Crystal  Case  Functional  Remark  Activation barrier relative to the adsorbed state [eV]  Apparent activation barrier relative to the separated reactants [eV]  Backward barrier from the adsorbed product state [eV]  Largest cumulative energy rise from any state to a later one on the reaction and desorption pathway [eV]
fluorinated (111) facet of bixbyite In₂O₃ carrying 3.4 F per square nanometre  ligand transfer F* + SiHCl(CH3)2 → H* + SiFCl(CH3)2, which hands H to a top In atom (originally bonded to 3 O and 3 F), 1.78 nm² cell  rev-vdW-DF2//r2SCAN+rVV10  r2SCAN+rVV10 missed its lab check on barriers  0.89  0.51  0.93  0.89